Formula & Case & Theory & Remark & log10(k$_f$/s⁻¹) with zero-point energy correction at 125 °C & log10(k$_f$/s⁻¹) with zero-point energy correction at 400 °C & log10 of the ZPE-corrected reverse rate constant in s⁻¹ at 125 °C & log10 of the ZPE-corrected reverse rate constant in s⁻¹ at 400 °C \\
\hline
threefold-coordinated Ge with two Si and one Ge neighbours and an unpaired dangling bond, near SiO$_2$ on relaxed Si$_{0.5}$Ge$_{0.5}$(001) & 0.9 Å into the Si0.5Ge0.5 from interface 1, total charge 0, reaction: Ge-H + HF → Ge-F + H2 & RPBE + transition-state theory with a kT/h prefactor & one path at one site in one model; not checked against measurements & -7.2 & 1.2 & 2.5 & 7.0 \\